Calculated properties

## half-Heusler CuMgSb
DFT (PBEsol) results
formation energy: -0.29 eV per atom

## Fe3Rh in Pm-3m
DFT-LDA results
remark: not the ground state; doubtful
formation energy: -0.02 eV per atom

## Hg₃Se₅Zn₂ in R3m, #160
DFT (PBEsol) results
formation energy: -0.36 eV per atom

## AlGeMn in I4mm, #107
HSE06 hybrid DFT results
remark: doubtful: a missing or small moment may come from starting with too little spin, or none
formation energy: 0.32 eV per atom

## PdRuZr₂ in Fm3̄m, #225
MS2 results
formation energy: -0.61 eV per atom

## MoTi₂Zn in P4/mmm, #123
r2SCAN meta-GGA results
formation energy: -0.22 eV per atom

## La2Ti4PdRh3 in Amm2
DFT (PBEsol) results
remark: doubtful: it relaxed to a cell whose proportions differ from the given one's by over 8%
formation energy: -0.58 eV per atom

## Ca2MgNP in P4/mmm
WC results
formation energy: -1.01 eV per atom

## CuLi₂Ni₅ in I4/mmm, #139
r2SCAN meta-GGA results
formation energy: 0.08 eV per atom

## InSbTe₃ in P2₁/m, #11
r2SCAN meta-GGA results
formation energy: -0.25 eV per atom

## HfN₄Zr₂ in Cm, #8
r2SCAN meta-GGA results
formation energy: -1.82 eV per atom

## Rh₂TiZn in P4/mmm, #123
DFT-LDA results
formation energy: -0.76 eV per atom

## AlGaO₈V₂ in C2/m, #12
DFT (PBEsol) results
formation energy: -2.42 eV per atom

## BaCaCu₂Ga₂ in P3̄m1, #164
PET-OMAD-S (machine-learned potential) results
formation energy: -0.27 eV per atom

## Cu₂Se₂SiTe₂Zn in Fmm2, #42
PET-OMAD-S (machine-learned potential) results
formation energy: -0.24 eV per atom

## Fe2CoPt2Ni in P4mm
r2SCAN meta-GGA results
formation energy: -0.18 eV per atom

## NaLiZnTe2 in P3m1
optB86b-vdW results
formation energy: -0.77 eV per atom

## S₃SeSr₄ in Cmmm, #65
HSE06 hybrid DFT results
formation energy: -2.31 eV per atom

## Al₇As₄GaP₃Sb in Pm, #6
r2SCAN meta-GGA results
formation energy: -0.58 eV per atom

## Hf₂OSn₂ in P3̄m1, #164
DFT (PBEsol) results
formation energy: -0.98 eV per atom

## N₂WZr in P6̄m2, #187
r2SCAN+SOC results
formation energy: -0.85 eV per atom

## AlInSe₄Zn in I4̄, #82
r2SCAN meta-GGA results
formation energy: -0.88 eV per atom

## AuMgPdTi in F4̄3m, #216
DFT (PBEsol) results
formation energy: -0.55 eV per atom

## CdO₂Sr in P4/mmm, #123
r2SCAN meta-GGA results
formation energy: -2.07 eV per atom

## B6As3PSb2 in P1
PET-OMat-S (machine-learned potential) results
formation energy: 0.10 eV per atom

## In₃NPSb in P3m1, #156
WC results
remark: doubtful: it includes the strain energy of another functional's geometry
formation energy: 0.15 eV per atom

## ZrVB4 in P6/mmm
OFR2 results
formation energy: -0.85 eV per atom

## GePdSi in I4mm, #107
vdW-DF-cx results
formation energy: -0.10 eV per atom

## Ag₅Pt₃ in R3̄m, #166
DFT (PBEsol) results
formation energy: -0.01 eV per atom

## BaLi₄P₄Sr₃ in C2/m, #12
DFT (PBEsol) results
formation energy: -0.98 eV per atom

## Cl₆CsGeK in F4̄3m, #216
r2SCAN+rVV10 results
formation energy: -1.70 eV per atom

## MgZnSi2As4 in Pc
DFT (PBEsol) results
formation energy: -0.22 eV per atom